Calculated properties

Q: What does r2SCAN+rVV10 give for a free-standing α-PbO$_2$-type (Pbcn) GeO$_2$(110) slab with 5 cation layers (4.3 x 5.3 x 4.8 Å reference cell for hkl, uncovered surfaces) (remark: this method missed its lab check)?
A: The bulk-referenced out-of-plane strain between cation planes 1 and 2 (labeled from the surface, two-face average) is -0.7 % and the bulk-referenced out-of-plane strain between cation planes 2 and 3 (labeled from the surface, two-face average) is -0.3 %.

Task: estimate the B3LYP-D4/C-PCM result for the second intermediate in the aqueous cleavage of the Si-N bond of Si(OH)3-N(SiH3)2 (a cluster model of silicon nitride) by HF2⁻ with NH4⁺ (3 further explicit waters, etchant at 1 mol/L, its parts already together, associative path; at this point: adduct).
Answer: distance between the central Si and the leaving N 2.098 angstrom, internuclear separation R(Si–F) of the new bond 1.712 angstrom and angle between the newly formed bond and the leaving-group bond 176 degrees

Task: estimate the transition-state theory on r2SCAN+rVV10 result for tricarbonyl(trimethylenemethane)ruthenium adsorbed on a full inhibitor layer of bis(dimethylamino)dimethylsilane (bound by SiMe2(NMe2)2 → SiC6H17N2* + ½ H2; 0.7 per nm²) on clean Co(0001) (cell footprint 1.47 nm², gas pressure set to 10 Pa) (remark: not checked against measurements; with estimated vibrations).
Answer: base-10 logarithm of the equilibrium fractional coverage of the intact adsorbate at 250 °C, without reactions 0.0

Task: estimate the RPBE//r2SCAN+rVV10 result for the reaction 1/2 H2(g) → H(surface) on initially bare Rh(111), after adsorbing 16.1 H per nm² (0.75 nm² cell) (remark: r2SCAN+rVV10 missed its lab check; r2SCAN+rVV10's magnetism here may be an artefact).
Answer: avg. reaction energy, zero to current coverage -0.31 eV and average reaction energy from 12.1 per nm² to this coverage -0.25 eV

Q: What does ωB97M-V/C-PCM//B3LYP-D4 with no outer waters give for the aqueous equilibrium [Ca(H2O)9]²⁺ + C2H4O7P2⁴⁻ ⇌ [Ca(C2H4O7P2)(H2O)4]²⁻ + 5 H2O (ligand, in any protonation state: 1-hydroxyethane-1,1-diphosphonate) (remark: the same calculation in ωB97M-V/SMD missed its lab check)?
A: The log K for binding at 25 °C is 34.1.

Q: What does r2SCAN+rVV10 give for an In$_2$S$_3$ monolayer in the α-In$_2$Se$_3$ structural family (relaxed from a polar start, fourfold metal below and sixfold above) (remark: another form is lower than the polar one)?
A: The lattice parameter a is 3.870 angstrom.

Task: estimate the transition-state theory on HSE06-D3(BJ)//r2SCAN+rVV10 result for the reaction Si-H* + MoCl5 → Si-Cl* + MoHCl4 (ligand's swap with surface hydrogen) on H-passivated Si(100)-(2×1), each dimer atom bonded to one H (surface supercell of 1.18 nm²) (remark: not checked against measurements).
Answer: log10(k/s⁻¹) from the adsorbed state at 400 °C 7.0

Task: estimate the scalar-relativistic Hartree-Fock result for an isolated Al⁰–Xe⁰ atom pair (lowest state found, classical two-body scattering using the repulsive portion of V(R), COM collision energy) (remark: not checked against measurements).
Answer: transport cross-section σ$_{tr}$ at E = 100 eV 4.56 Å², transport cross-section σ$_{tr}$ at E = 300 eV 2.52 Å², transport cross-section σ$_{tr}$ at E = 1000 eV 1.25 Å² and transport cross-section σ$_{tr}$ at E = 3000 eV 0.584 Å²

Q: What does r2SCAN+rVV10 give for polar orthorhombic (Pca21) Hf$_{0.5}$Zr$_{0.5}$O$_2$ with Ti on 6.25% of the cation sites (biaxially strained (-1%) (111) film, single Hf$_{15}$Zr$_{15}$Ti$_2$O$_{64}$ SQS, coherent polarization reversal, O-crossing path through Pbcm (cation planes traversed)) (remark: this method missed its lab check; real films switch at far lower fields)?
A: The forward intrinsic coercive field (maximum-slope estimate from the switching path) is 14.3 MV/cm and the backward intrinsic coercive field (maximum-slope estimate from the switching path) is 14.5 MV/cm.

Task: estimate the PBEsol + defect scattering theory result for Co on Rh's site in RhAl [Pm-3m] (remark: not checked against measurements; it's magnetic in only some functionals).
Answer: dilute-limit defect resistivity per at.% 0.943 μΩ cm per at.%

Q: What does RPBE//r2SCAN+rVV10 give for the reaction tBuCOOH → C5H9O2* + H* (by C-H scission; tBuCOOH = pivalic acid) on bare Mo(110) (1.12 nm² cell) (remark: not checked against measurements)?
A: The reaction energy to the adsorbed products relative to the separated reactants (annealed surface) is 0.00 eV.

Task: estimate the HSE06 result for H at O's lattice site in an m-HfO$_2$(010) stack between Mo(110) electrodes (interface 1, 1.8 Å from the electrode's outermost plane, site bonded to 2 Hf and 2 Mo, 9.4×10¹³ /cm²) (remark: one site in one model; the defect moves or rebonds away from this site; not checked against measurements).
Answer: defect formation energy for electrons exchanged with the electrode Fermi level, with respect to H$_2$ and O$_2$ molecules 3.71 eV

Task: estimate the r2SCAN+rVV10 result for a slab model of the monoclinic Hf$_{0.5}$Zr$_{0.5}$O$_2$ (011) surface (P21/c, free-standing, 16 cation layers) (Hf planes alternating with Zr planes, no capping or adsorbates) (remark: this method missed its lab check).
Answer: Δd_1,2/d$_{bulk}$ (cation layers counted from the higher-vacuum-level face) -18.0 %, Δd_2,3/d$_{bulk}$ (cation layers counted from the higher-vacuum-level face) 6.4 %, Δd_3,4/d$_{bulk}$ (cation layers counted from the higher-vacuum-level face) -2.7 %, Δd_4,5/d$_{bulk}$ (cation layers counted from the higher-vacuum-level face) 0.8 %, Δd_5,6/d$_{bulk}$ (cation layers counted from the higher-vacuum-level face) -0.5 % and Δd_6,7/d$_{bulk}$ (cation layers counted from the higher-vacuum-level face) 0.2 %

Q: What does scalar-relativistic Hartree-Fock give for an isolated Nb⁰–Ag⁰ atom pair (for the lowest-energy unrestricted determinant found) (remark: unlike r2SCAN's)?
A: The number of unpaired electrons (n$_α$ − n$_β$) at r = 0.4 Å is 4, the number of unpaired electrons (n$_α$ − n$_β$) at r = 0.45 Å is 4, the number of unpaired electrons (n$_α$ − n$_β$) at r = 1.3 Å is 6, the number of unpaired electrons (n$_α$ − n$_β$) at r = 1.4 Å is 6 and the number of unpaired electrons (n$_α$ − n$_β$) at r = 1.5 Å is 6.

Task: estimate the rev-vdW-DF2 on r2SCAN+rVV10 geometries result for one CO2 molecule in amorphous-phase SiO$_2$ (remark: not checked against measurements; a learned potential made the glass).
Answer: activation energy for permeation, from the gas phase to the top of the easiest path through the glass (median of 5 cells) 0.77 eV and median E$_a$ for diffusion (highest transition state on the easiest route through the glass vs. the most stable site, n = 5 cells) 1.14 eV

Task: estimate the LC-ωPBE-D3(BJ)/SMD//B3LYP-D4 result for the wet-etch step in which aqueous OH⁻ breaks the Si-H bond of SiGe (modeled as the cluster SiH(GeH$_3$)$_2$-H) (associative attack at 1 molar etchant, with 3 more water molecules included explicitly) (remark: this method missed its lab check; the change with temperature is unreliable).
Answer: log10 of the per-bond transition state theory rate in s⁻¹ at 80 °C in 1 M etchant -0.4